crystal & symmetry & method & remark & mixing energy relative to Ga8Te3Se3S2 and Al8Te3Se3S2 in the Pm structure [meV per atom] \\
\hline
ordered Al0.25Ga0.75Te0.375Se0.375S0.25 & Pm & r²SCAN & doubtful: it includes the strain energy of another functional's geometry & 1.721 \\